At the r2SCAN meta-GGA level, a (10-10) slab of trigonal Ag<sub>3</sub>LaSb<sub>2</sub> (space group P-3m1) (12.0 Å thick film) shows an average nearest-neighbor distance ⟨d<sub>NN</sub>⟩ of 2.834 angstrom, a slab thickness d between the centres of the outermost atoms of 10.97 angstrom and a minimum interatomic distance of 2.651 angstrom.